Simulation summary

We ran GGA-PBEsol on ScGa2AlO6 (space group Cm, No. 8) and found that its volume is 10.9 Å³ per atom.
We ran DFT-LDA on MnNi (space group R-3m, No. 166) (on the lattice of MoNi) and found that its net moment is 1.76 μB per atom.
We ran GGA-PBEsol on GdCl3 (space group P63/m) (-1% uniaxial strain along [0001]) (remark: doubtful) and found that its hole mass (harmonic mean over directions) is 1.002 m_e.
When 2H-lead iodide (space group P-3m1, No. 164) (-1.2% biaxial strain in the (0001) plane) is calculated with SevenNet-l3i5+D3(BJ) (machine-learned potential), the energy relative to the unstrained cell is 0.931 meV/atom and the mean in-plane stress, positive in tension is -0.301 GPa.
When CaPbZr2O6 (space group P4/mmm) is calculated with r²SCAN, the mean electron mass is 0.70 electron masses.
We ran PBE0@PBE on SrAl2ZrO6 (space group P4/mmm, No. 123) and found that its calculated smallest direct gap is 5.035 eV.
We ran PBE+D3(BJ) on Zr2S3Se (space group P3m1) and found that its lowest optical phonon at the zone centre (negative if imaginary) is 31.61 cm⁻¹.
We ran RPBE on LiZrNbCu (space group Pmm2, No. 25) and found that its density of states within about 0.2 eV of the Fermi level is 0.819 states/eV per atom.
When Ta2NbSe2Te4 (space group Cm) is calculated with PBE+D3(BJ), the lattice constant a is 14.12 Å, the lattice constant b is 3.524 Å, the lattice constant c is 8.987 Å, the density is 8.814 g/cm³, the mean distance to the nearest neighbour is 2.642 Å and the β of the conventional cell is 108.8 °.
When HgZnTe2 (space group P-4m2, No. 115) is calculated with PBEsol+U, the calculated smallest direct gap is 0.177 eV.
We ran WC on Cu4In3AlO8 (space group P2/m, No. 10) (at 4 GPa) (remark: doubtful) and found that its hole mass (harmonic mean over directions) is 1.411 m_e.
When InGaPAs (space group Pmm2, No. 25) (-0.5% biaxial strain in the (100) plane) is calculated with GW (G0W0@PBE), the calculated band gap is 0.58 eV.